## tetragonal Y5PtZn4 [P4/mmm, no. 123]
DFT (r2SCAN) results
shear modulus: 38.8 GPa
Young's modulus: 99.0 GPa
Poisson ratio: 0.27
density: 6.71 g/cm³
hydrostatic bulk modulus: 72.8 GPa
universal anisotropy index: 0.26